First-principles data

Formula  Space group  System  Theory  Energy of adsorption Ead of H bound to an anion [eV]
Y₂MoO₆(013) slab  P2/c, monoclinic  on: anion, u: Mo 0  r2SCAN+U with 0 eV on Mo  -1.48